Calculated properties

1. the reaction Ru(PF3)5(g) + 5 (CH3)3CNH2(g) → Ru(s) + 5 CH3CCH(g) + 5 HCN(g) + 5 PH3(g) + 15 HF(g): ωB97M-V with measured sublimation enthalpies (remark: this method missed its lab check) reaction enthalpy at 298 K 33.67 eV
2. bare W(110), C atom (in C8H10O2Ru; bonded to 2 H, C and Ru; one of 2 alike) of the adsorbed product of the step Ru(dmbd)(CO)3 → Ru(dmbd)(CO)2* + CO* (dmbd = 2,3-dimethylbutadiene), coverage 0.88 per nm²: RPBE ΔSCF on r²SCAN+rVV10 geometries (remark: not checked against measurements; the product may have lower forms) core-level C 1s binding-energy shift (relative to C bonded to 2 H, C and Ru in gaseous Ru(dmbd)(CO)3, after adding the adsorbate-free surface's work function) -1.70 eV
3. bare (110) face of molybdenum, reaction MoO2Cl2 → MoOCl2* + O* at a full inhibitor layer of thiophene (bound by thiophene → C4H4S*; 2.6 per nm²), supercell area of 1.54 nm²: r²SCAN+rVV10 reacting Mo-O distance at the transition state (shorter of two) 2.10 Å, reacting Mo-O distance at the transition state (longer of two) 3.15 Å
4. gaseous ZrCl3, name: zirconium trichloride: ωB97X-D3(BJ) Hirshfeld charge on the Zr atom 0.58 e, Hirshfeld charge on each Cl atom -0.19 e, Hirshfeld spin population on the Zr atom 0.96, Hirshfeld spin population on each Cl atom 0.01
5. amorphous form of InGaZnO$_{4}$, O atom (neighbours Ga at 1.88 Å (which has 4 O), Zn at 1.98 Å (4 O), Zn at 2.05 Å (3 O), In at 2.42 Å (5 O); 2.87 Å from the defect) at an O vacancy (charge +1; the missing O was bonded to 1 In and 3 Zn; nearest metals Zn at 1.9 Å, Zn at 2.1 Å, In at 2.1 Å, Zn at 2.5 Å and Ga at 3.3 Å): LAK on r²SCAN geometries (remark: not checked against measurements; a learned potential made the glass; it may ionize in a larger cell; this form is never the stable one in HSE06) isotropic ¹⁷O hyperfine coupling -138 MHz, principal ¹⁷O hyperfine value (smallest in size) -130 MHz, principal ¹⁷O hyperfine value (middle in size) -130 MHz, principal ¹⁷O hyperfine value (largest in size) -153 MHz
6. amorphous In-Ga-Zn-O (In:Ga:Zn = 4:2:3), Zn atom (bonded to 4 O; 3.23 Å from the defect) at an O vacancy holding one H (charge +1; as H on metal; the missing O was bonded to 1 In, 1 Ga and 1 Zn; nearest metals Ga at 1.8 Å, In at 2.1 Å, Zn at 2.4 Å, In at 3.2 Å and Zn at 3.3 Å): HSE06 on r²SCAN geometries (remark: such values missed their lab check; a learned potential made the glass) quadrupole coupling C_Q of ⁶⁷Zn -22.3 MHz
7. isolated Ag adatom on the bare ZrN(100) surface, no reaction with the surface: r²SCAN+rVV10 (remark: this method missed its lab check) binding energy against the free atom (positive if bound) 2.12 eV
8. monoclinic hafnium oxide, point defect La$_{\mathrm{Hf}}$, net magnetization 3 μB (q = +2), 2 μB (q = +1): HSE06 + one-dimensional multiphonon theory (remark: the same atoms are lower as another defect; the host also self-traps holes; from an extrapolated curve; such values missed their lab check badly, and real capture can be far faster) direct multiphonon capture cross-section at 300 K (hole capture at charge +1) 2.9e-19 cm², direct multiphonon capture cross-section at 150 K (hole capture at charge +1) 1.4e-21 cm², direct multiphonon capture cross-section at 450 K (hole capture at charge +1) 3.3e-18 cm², direct multiphonon capture coefficient at 300 K (hole capture at charge +1) 1.9e-12 cm³/s, activation energy of the capture cross-section near 300 K (hole capture at charge +1) 0.17 eV
9. gaseous HCOOMe, name: methyl formate: r²SCAN-D4//ωB97X-D3(BJ) (remark: not checked against measurements; the ion is at best metastable) adiabatic electron affinity (the anion is in loosely held pieces) 0.02 eV, anion vertical detachment energy (the anion is in loosely held pieces) 3.61 eV
10. a-Si$_{3}$N$_{4}$ with 4.3 NH$_{2}$/nm² and 4.3 NH/nm², reaction [C2H3O2]* + HfCp2Cl2 → Cl* + [C2H3O2]Hf(C5H5)2Cl (HfCp2Cl2 = dichlorobis(cyclopentadienyl)hafnium) at a full inhibitor layer of acetic acid (bound by AcOH + NH2* → C2H3O2* + NH3; 4.3 per nm²), less one molecule per cell,, supercell area of 1.16 nm²: optB88-vdW//r²SCAN+rVV10 (remark: not checked against measurements; its edge-sharing tetrahedra may be unusually reactive; one patch of a glass that a learned potential made; the slab has a lower form) transition-state energy (relative to the separated reactants) 1.26 eV, activation barrier (from the adsorbed state) 2.51 eV, reaction energy (from the separated reactants to the adsorbed products) -0.72 eV, reaction energy (from the separated reactants to the separated products) 0.34 eV
11. aluminum nitride (AlN), point defect As$_{\mathrm{Al}}$, off-centre As configuration, q = -2, n$_{def}$ = 1 × 10^20 cm^-3, phonon–electron scattering omitted, directional avg.: r²SCAN + T-matrix and Boltzmann transport (remark: this method missed its lab check on dopants that give free carriers; the defect's scattering is probably a little low) lattice thermal conductivity at 200 K 125 W/(m K), lattice thermal conductivity at 400 K 77.2 W/(m K), lattice thermal conductivity at 600 K 59.3 W/(m K)
12. orthorhombic germanium selenide, point defect C$_{\mathrm{i}}$, at the chemical-potential limit giving the lowest formation energy, Δμ(C) = 0 eV (elemental reference): r²SCAN+rVV10 with HSE06 band edges (remark: a lower state may be missing; an unsure finite-size correction; not checked against measurements) formation energy with Fermi level at valence band top (charge +4) 4.00 eV
13. a-TiO$_{2}$ (4.1 OH/nm²), tetrakis(dimethylamido)hafnium adsorbed on a full inhibitor layer of butylphosphonic acid (bound by BuPO3H2 + OH* → PC4H10O3* + H2O; 3.4 per nm²), supercell area 1.46 nm², p$_{gas}$ = 10 Pa: transition-state theory on rev-vdW-DF2//r²SCAN+rVV10 (remark: not checked against measurements; one patch of a glass that a learned potential made; with estimated vibrations) log10 of the equilibrium fractional coverage by the intact molecule, ignoring reactions (250 °C) -7.5
14. the gas-phase dissociative ionization e⁻ + GaMe2(NHtBu) → GaMe(NHtBu) + CH3⁺ + 2 e⁻: B2GP-PLYP-D3(BJ)//ωB97X-D3(BJ) (remark: not checked against measurements) thermochemical threshold energy at 0 K 12.96 eV
15. amorphous In-Ga-Zn-O (In:Ga:Zn = 1:3:6), Zn atom (neighbours O at 1.90, 1.94, 2.02 and 2.04 Å; nearest metal Ga at 2.88 Å; 4.12 Å from the defect) at interstitial H (charge 0; as H on metal; nearest metals Zn at 1.7 Å, In at 2.3 Å, Zn at 2.5 Å, Ga at 2.6 Å and Ga at 3.2 Å): HSE06 on r²SCAN geometries (remark: a learned potential made the glass; the structure isn't a minimum in HSE06; the isotropic part lacks core polarization; this form is never the stable one in HSE06) isotropic ⁶⁷Zn hyperfine coupling 3.5 MHz, principal ⁶⁷Zn hyperfine value (smallest in size) 0.1 MHz, principal ⁶⁷Zn hyperfine value (middle in size) 2.1 MHz, principal ⁶⁷Zn hyperfine value (largest in size) 8.3 MHz
16. CH$_{3}$CH(a) → CH$_{2}$CH(a) + H(a) on IrAl(110)-Al/Ir: optB88-vdW//rev-vdW-DF2 (remark: not checked against measurements) reaction energy (each species adsorbed separately) -0.38 eV
17. amorphous Al2O3 with 7.2 OH per nm², N atom (bonded to H and 2 C, and to Al of the surface) of intact adsorbed HNEt2, coverage 0.90 per nm²: r²SCAN ΔSCF on r²SCAN+rVV10 geometries (remark: one small patch, and a learned potential made the glass; the surface is metastable, as it has a lower form) core-level N 1s binding energy (from the vacuum level of the adsorbate-free surface, calibrated to one measured line) 405.64 eV
18. free-standing monolayer h-BN hosting Ge at one B site beside one missing N atom: dielectric-dependent range-separated hybrid r²SCAN (remark: a charge is only barely stable) most stable charge with Fermi level in mid gap 0.00 e, highest stable charge 2 e, lowest stable charge -1 e
19. hexagonal La2O3 (P-3m1), vacancy of O next to a vacancy of O, charge +1, spin 1/2, on the O site with 6 La at a mean 2.73 Å and the O site with 4 La at a mean 2.39 Å, about Cs symmetry, nucleus: La with 6 O at 2.33 to 2.76 Å, 3.75 Å from the atom with the most spin: HSE06 hybrid DFT (remark: hardly checked against measurements for such a metal; the orbital term is left out, and may be large; the isotropic part lacks core polarization) isotropic ¹³⁹La hyperfine coupling a -102 MHz, axial ¹³⁹La hyperfine coupling b (A∥ = a + 2b) -9.81 MHz
20. ZrIr (Cmcm): RPBE + Boltzmann transport (remark: the same calculation in r2SCAN missed its lab check) phonon-limited resistivity at 373 K (along a) 10.3 μΩ cm, phonon-limited resistivity at 373 K (along b) 55.7 μΩ cm, phonon-limited resistivity at 373 K (along c) 20.2 μΩ cm, phonon-limited resistivity at 373 K (averaged over directions) 18.3 μΩ cm
21. gas-phase addition TS for RuOF$_{4}$ + H$_{2}$ → RuH(OH)F$_{4}$, on the singlet potential energy surface: ωB97X-D3(BJ) (remark: spin-contaminated) magnitude of the imaginary frequency 1674 cm-1, Ru-H distance (additional bond between the two reactants) 1.82 Å, Ru-H Mayer bond order (additional bond between the two reactants) 0.23, total Hirshfeld charge on the first reactant's atoms -0.19 e, magnitude of the net spin population on the first reactant's atoms 0.00
22. (100)-oriented Si$_{0.5}$Ge$_{0.5}$ with every surface dimer passivated as Si–OH and Ge–H, on alternate sides of the dimer row, etch step (*Ge)(*GeH)(*Si)Si(OH) + H2O(g) + H2O(g) → (*Ge)(*GeH)Si(OH)2 + *SiH + H2O(g) (H2O breaking the Si-Si back bond, with a second H2O as the proton's relay), Si site with initial bond lengths Si–O 1.66 Å, Si–Si 2.36 Å, Si–Ge 2.40 and 2.47 Å, cleavage of the 2.36 Å bond, 1.22 nm² surface cell: r²SCAN+rVV10 (remark: one random arrangement of the alloy) length of the new Si-O bond in the product 1.65 Å, length of the new Si-H bond in the product 1.49 Å
23. α-cristobalite SiO$_{2}$(101) slab terminated with NH$_{2}$ at 4.9 groups/nm², reaction N-H* + SiMe3(NMe2) → N-SiMe3* + HNMe2 (SiMe3(NMe2) = (dimethylamino)trimethylsilane), supercell area 1.63 nm², p$_{gas}$ = 10 Pa: transition-state theory on rev-vdW-DF2//r²SCAN+rVV10 (remark: this method missed its lab check on sticking probabilities; the slab has a lower form; the surface is metastable, as it has a lower form) Arrhenius activation energy of the reaction from the adsorbed state (250 °C) 1.26 eV, log10 of the rate constant of the reaction from the adsorbed state in s⁻¹ (250 °C) -1.7, log10 of the reverse rate constant in s⁻¹ (250 °C) -2.8, log10 of the reaction probability per collision (250 °C) -14.0
24. CHCHCH(a) → CHCHC(a) + H(a) on TiN(100)-N/Ti: r²SCAN+rVV10//rev-vdW-DF2 (remark: the same calculation in rev-vdW-DF2 missed its lab check) activation barrier from the adsorbed reactant 1.30 eV
25. gas-phase dissociative electron attachment e⁻ + Co(C2Me2)(CO)(NO) → Co(C2Me2)(CO) + NO⁻, C2Me2: 2-butyne: PBE0-D3(BJ)//ωB97X-D3(BJ) (remark: not checked against measurements) thermochemical threshold energy at 0 K 1.91 eV
26. clean molybdenum (110) versus OH-terminated amorphous Ta$_{2}$O$_{5}$ (4.7 OH/nm²), initial uptake of tetrakis(dimethylamido)molybdenum with no inhibitor, precursor gas at 10 Pa: transition-state theory on rev-vdW-DF2//r²SCAN+rVV10 (no better than guessing on published processes) (remark: this method missed its lab check on sticking probabilities; first steps on ideal surfaces, not a film's selectivity; one patch of a glass that a learned potential made; the limits are for a further step that takes 1 s or no time; the slab has a lower form; this approach missed its lab check on selectivity; uptake on Mo(110) may be too high) lower limit of log10 of the uptake rate on Mo(110) over that on Ta2O5 (150 °C) 0.0, lower limit of log10 of the uptake rate on Mo(110) over that on Ta2O5 (250 °C) 0.0, lower limit of log10 of the uptake rate on Mo(110) over that on Ta2O5 (350 °C) 0.0, upper limit of log10 of the uptake rate on Mo(110) over that on Ta2O5 (150 °C) 2.6, upper limit of log10 of the uptake rate on Mo(110) over that on Ta2O5 (250 °C) 3.1, upper limit of log10 of the uptake rate on Mo(110) over that on Ta2O5 (350 °C) 3.5
27. Gd-substituted AlN in the layered hexagonal phase, kept flat, with Gd at 16.7% cation-site occupancy, in-plane lattice fixed to that of wurtzite (0001) at +2% biaxial strain, one Al$_{40}$Gd$_{8}$N$_{48}$ special quasirandom structure: DFT (PBEsol) (remark: the same calculation in HSE06 missed its lab check; 4f levels left out) calculated band gap (counting any defect levels) 1.80 eV
28. the aqueous cleavage of the Si-O bond of Si(OH)3-OH by F⁻, 3 further explicit waters, etchant at 1 mol/L, associative path: ωB97M-V/SMD//B3LYP-D4 (remark: this method missed its lab check) Gibbs energy barrier at 25 °C (largest rise from the reactants or any minimum reached first) 75.6 kJ/mol, log10 of the Eyring rate per bond in s⁻¹ (25 °C, 1 mol/L of etchant) -0.4, log10 of the second-order Eyring rate constant per bond in L mol⁻¹ s⁻¹ (25 °C, dilute limit) -0.4
29. (Y, Ta) co-doped CaTiO$_{3}$ perovskite (1 Y and 1 Ta on Ti sites per 8 f.u.), space group P1, fully optimized lattice, most stable atomic arrangement found: DFT (PBEsol) (remark: not checked against measurements) lowest zone-center optical phonon (40-atom cell, no LO-TO splitting) 60 cm-1, highest zone-center optical phonon (40-atom cell, no LO-TO splitting) 820 cm-1
30. 4H-silicon carbide, point defect Cr$_{\mathrm{Si}}$, 4H polytype, charge 0, spin 1, on the quasi-cubic site of Si, about C3v symmetry, nucleus: Si with 4 C at 1.88 to 1.90 Å, 3.12 Å from the atom with the most spin, mean of 3 alike: HSE06 hybrid DFT net spin on the atom (in its Voronoi cell) 0.008 electrons, net s spin on the atom (in its PAW sphere) 0.003 electrons, net p spin on the atom (in its PAW sphere) 0.005 electrons, net d spin on the atom (in its PAW sphere) -0.001 electrons
31. SiO$_{2}$/GaN(1-100) interface with a nearby oxygen vacancy, distance to interface 2 = 0.7 Å, in a-SiO$_{2}$, nearest neighbors 1 × Ga, 1 × Si: HSE06 hybrid DFT (remark: one site in one model; a metastable level; not converged with the cell's size; this method missed its lab check; includes rebonding) vertical level above valence band of GaN (charge +1 to 0) 3.48 eV, relaxation energy after the vertical transition (charge +1 to 0) 2.42 eV, vertical level above valence band of GaN (charge 0 to +1) 0.03 eV, relaxation energy after the vertical transition (charge 0 to +1) 1.03 eV, mass-weighted displacement ΔQ between the charge states (+1/0) 11.9 amu^½ Å
32. amorphous Ga-Zn oxide (Ga:Zn = 1:1), Zn atom (neighbours O at 1.94, 1.95, 1.98 and 2.11 Å; H at 1.90 Å; nearest metal Zn at 2.69 Å; 1.9 Å from the defect) at interstitial H (charge 0; as H on metal; nearest metals Zn at 1.7 Å, Zn at 1.9 Å, Ga at 3.1 Å, Zn at 3.4 Å and Ga at 3.6 Å): HSE06 on r²SCAN geometries (remark: a learned potential made the glass; the structure isn't a minimum in HSE06; the isotropic part lacks core polarization; this form is never the stable one in HSE06) isotropic ⁶⁷Zn hyperfine coupling -47.4 MHz, principal ⁶⁷Zn hyperfine value (smallest in size) -39.6 MHz, principal ⁶⁷Zn hyperfine value (middle in size) -45.1 MHz, principal ⁶⁷Zn hyperfine value (largest in size) -57.5 MHz